Calculated properties

## Cs2NaCrO4 (P21)
r2SCAN+U results
magnetisation μ0M: 0.076 T

## RhSbAs (P21/c)
r2SCAN results
nearest-neighbour Rh–As distance: 2.45 Å
nearest-neighbour Rh–Sb distance: 2.65 Å

## LiLaPu2N4 (Cmcm)
r2SCAN results
total magnetic moment per atom: 0.00 μB/atom

## Tl3Mn2Br3Cl4 (Immm)
r2SCAN+U+rVV10 results
spacing between the uppermost valence band and the next one of like spin: 0.00 eV

## Ti5ZnIn4 (P4/mmm)
r2SCAN results
nearest-neighbour Ti–Zn distance: 2.77 Å
minimum In–In interatomic distance: 2.96 Å
minimum Ti–Ti interatomic distance: 2.96 Å

## GdBi3Cr4O12 (Pm)
r2SCAN+U results
total magnetic moment per atom: 0.35 μB/atom

## Y2MgCu3Ge4 (P-4m2)
r2SCAN results
mean ε2 over 800–2500 nm (interband only, no Drude term): 23

## BaCaMg6 (Amm2)
r2SCAN results
width of the hyperbolic frequency range: 0.00 eV
mean ε2 over 800–2500 nm (interband only, no Drude term): 48